Calculated properties

- HfZrO$_4$ (hafnium zirconate) [Pc, monoclinic], C-C pair (C$_\text{O}$–C$_\text{O}$), orthorhombic (polar), (001) planes occupied alternately by Hf and Zr, defect charge +4, O site with CN = 4, C1 local symmetry: RPBE at r2SCAN's lattice (remark: the structure may be metastable in r2SCAN) bond length C-C (at the defect) 1.353 Å
- sapphire (aluminium oxide), C-C pair (C$_\text{O}$–C$_\text{O}$), defect charge +1, C1 point symmetry: PBEsol at r2SCAN's lattice bond length C-C (at the defect) 1.334 Å